Computed values

rev-vdW-DF2 predicts that GeScSbTe4 (R3m) (-1.6% biaxial strain in the (0001) plane) has an E(ε) − E(0) of 3.650 meV atom⁻¹ and an average in-plane stress (tensile positive) of -1.188 GPa.
PBEsol predicts that cubic Cu4NH (P-43m) (biaxially strained by +2.4% in the (001) plane, cell otherwise fixed) has an E(ε) − E(0) of 9.063 meV atom⁻¹ and an average in-plane stress (tensile positive) of 5.650 GPa.
CHGNet 0.3.0 (machine-learned potential) gives EuZn2Ge2 (P4/nmm) (+4.5% shear strain between [110] and [001]) an E(ε) − E(0) of 0.583 meV atom⁻¹ and a shear stress σs of 0.311 GPa.
MACE-MPA-0 (machine-learned potential) predicts that monoclinic Fe2PtPdNi2 (P2/m) (applied [001]–[010] shear of +2.25%) has an E(ε) − E(0) of 1.431 meV atom⁻¹ and a shear stress σs of 1.541 GPa.
PBE+D3(BJ) predicts that trigonal In3GaSe3S (P3m1) (+1% biaxial strain parallel to (0001)) has an E(ε) − E(0) of 1.246 meV atom⁻¹ and an average in-plane stress (tensile positive) of 0.813 GPa.
PET-OMat-S (machine-learned potential) gives Mo3Mn3IrPt (Pm) (+4.5% biaxial strain in the (001) plane, other dimensions held) an E(ε) − E(0) of 50.42 meV atom⁻¹ and an average in-plane stress (tensile positive) of 13.49 GPa.
PBE predicts that O3-NaRhO2 (R-3m) (biaxially strained by +1.5% in the (0001) plane, cell otherwise fixed) has an E(ε) − E(0) of 5.377 meV atom⁻¹ and an average in-plane stress (tensile positive) of 4.941 GPa.
PBE predicts that rhombohedral In4PAsSb2 (R3m) (-1% biaxial strain parallel to (0001)) has an E(ε) − E(0) of 1.639 meV atom⁻¹ and an average in-plane stress (tensile positive) of -0.933 GPa.
PET-OMAD-S (machine-learned potential) predicts that trigonal Ga5AlN6 (P3m1) (+1.6% biaxial strain parallel to (0001)) has an E(ε) − E(0) of 7.403 meV atom⁻¹ and an average in-plane stress (tensile positive) of 6.372 GPa.
PBE+D3(BJ) gives Sn2Ge5Si (Pm) (+4.5% uniaxial strain along [100], other dimensions held) an E(ε) − E(0) of 15.20 meV atom⁻¹ and a longitudinal stress in uniaxial tension (+) or compression (−) of 4.056 GPa.
PET-OMAD-S (machine-learned potential) predicts that rhombohedral VTaC2 (R-3m) (+3% biaxial strain parallel to (10-10)) has an E(ε) − E(0) of 29.00 meV atom⁻¹ and an average in-plane stress (tensile positive) of 15.44 GPa.
PET-OMAD-S (machine-learned potential) gives orthorhombic Ga2AlAs2Sb (Imm2) (-2.25% [100] uniaxial strain, lateral dimensions fixed) an E(ε) − E(0) of 4.357 meV atom⁻¹ and a longitudinal stress in uniaxial tension (+) or compression (−) of -2.563 GPa.